Ag2PbSnCl6 (space group R3) by N12-SX → volume per atom 29.7 Å³ per atom